Task: estimate the r2SCAN+U result for orthorhombic Fe10OF19 in No. 38.
Answer: number of 3d electrons per iron atom in filled states 6.1, normalized first moment of the occupied Fe 3d projected density of states about the VBM -3.81 eV, number of 2p electrons per oxygen atom in filled states 5.2, normalized first moment of the occupied O 2p projected density of states about the VBM -3.58 eV, number of 2p electrons per fluorine atom in filled states 5.7 and normalized first moment of the occupied F 2p projected density of states about the VBM -5.75 eV

Q: What does r2SCAN+rVV10 give for rhombohedral Sr8As3PBr4 in No. 166?
A: The formation energy from the elements is -1.84 eV per atom.

Task: estimate the r2SCAN + SOC result for rhombohedral Zr2FeNi3 in No. 166.
Answer: MAE density -1.20 MJ/m³, E_MCA -0.64 meV per magnetic atom and magnetic polarization J (spin only) 0.34 T

Task: estimate the r2SCAN meta-GGA result for trigonal PbMgZnF6 in No. 163.
Answer: average net Bader charge per Pb atom 1.66 e, average net Bader charge per Mg atom 1.79 e, average net Bader charge per Zn atom 1.51 e and average net Bader charge per F atom -0.83 e

Task: estimate the r2SCAN meta-GGA result for trigonal LaScZn2In2 in No. 156.
Answer: average Bader volume of La 24.5 Å³, average Bader volume of Sc 13.3 Å³, average Bader volume of Zn 21.3 Å³ and average Bader volume of In 28.6 Å³

Q: What does r2SCAN meta-GGA give for Ca8Au2In in C2/m (remark: elastically unstable)?
A: The C11 is 53.9 GPa, the C12 is 20.2 GPa, the C13 is 17.4 GPa, the C22 is 57.9 GPa, the C23 is 15.5 GPa and the C33 is 47.1 GPa.

Q: What does r2SCAN meta-GGA give for tetragonal Ti4Rh5In in No. 123?
A: The NN Ti–Rh separation is 2.59 Å and the NN Rh–In separation is 2.88 Å.

Task: estimate the r2SCAN+U result for tetragonal Y2MnO4(AsO4) in No. 119.
Answer: average Bader volume of Y 11.9 Å³, average Bader volume of Mn 7.7 Å³, average Bader volume of As 7.6 Å³ and average Bader volume of O 14.8 Å³

Q: What does r2SCAN meta-GGA give for monoclinic Sr2Pd6GaSn in No. 12?
A: The average net Bader charge per Sr atom is 1.45 e, the average net Bader charge per Pd atom is -0.60 e, the average net Bader charge per Ga atom is 0.36 e and the average net Bader charge per Sn atom is 0.36 e.

Task: estimate the r2SCAN + SOC result for orthorhombic AlSnF5 in No. 71.
Answer: spin splitting ΔE_VB 0.00 meV, valence-band spin-splitting coefficient α 0.00 eV Å, conduction band spin-splitting energy 0.00 meV and conduction-band spin-splitting constant α 0.00 eV Å

Task: estimate the r2SCAN+U result for triclinic Ba2CuMn(P2O7)2 in No. 1.
Answer: Pugh's ratio B/G 2.04, v_l 4.89 km s⁻¹, shear sound velocity 2.66 km s⁻¹, average sound velocity 2.97 km s⁻¹, Debye temperature θ_D 374 K and glass limit of κ_lat 1.0 W/mK

Task: estimate the r2SCAN meta-GGA result for the 119Sn Mössbauer spectrum of Ba2Ni4InSn in P-3m1.
Answer: Sn Mössbauer isomer shift with respect to CaSnO3 or SnO2 1.56 mm/s, quadrupole splitting (QS) at the Sn site -1.59 mm/s, V_zz at the Sn nucleus 19.2 ×10²¹ V/m² and (V_xx − V_yy)/V_zz at the Sn site 0.00